Calculated properties

At the DFT-r2SCAN level, ScHfC2 (R-3m, No. 166) shows a lowest principal value of ρe-ph at 300 K from the r2SCAN functional of 8.93 μΩ cm, a resistivity anisotropy ρ_max/ρ_min (r2SCAN) of 1.06, a Ziman resistivity ρe-ph at T = 77 K (r²SCAN) of 0.39 μΩ cm, a temperature coefficient of the phonon-limited resistivity at 300 K in r2SCAN of 0.51 % per K, a Drude relaxation time at 300 K (r2SCAN) of 13.9 fs and a ħω_p (r²SCAN) of 6.21 eV.

According to DFT-r2SCAN, rock salt SnAs (Fm-3m, No. 225) has a lowest principal value of ρe-ph at 300 K from the r2SCAN functional of 9.39 μΩ cm, a resistivity anisotropy ρ_max/ρ_min (r2SCAN) of 1, a Ziman resistivity ρe-ph at T = 77 K (r²SCAN) of 1.69 μΩ cm, a temperature coefficient of the phonon-limited resistivity at 300 K in r2SCAN of 0.35 % per K, a Drude relaxation time at 300 K (r2SCAN) of 6.7 fs and a ħω_p (r²SCAN) of 8.80 eV.